Simulation summary

[r²SCAN] monoclinic NiPt3Zn (space group C2/m, monoclinic): average Ni Bader charge = 0.40 e, average Pt Bader charge = -0.36 e, average Zn Bader charge = 0.67 e
[r²SCAN] tetragonal Sc5RhAu4 (space group P4/mmm, tetragonal): average Sc Bader charge = 1.64 e, average Rh Bader charge = -1.69 e, average Au Bader charge = -1.63 e
[r²SCAN] TaFe4Co (space group F-43m): average Ta Bader charge = 1.13 e, average Fe Bader charge = -0.26 e, average Co Bader charge = -0.09 e
[r²SCAN] YSc3Pt2 (space group Pmc21): average Y Bader charge = 1.56 e, average Sc Bader charge = 1.48 e, average Pt Bader charge = -3.01 e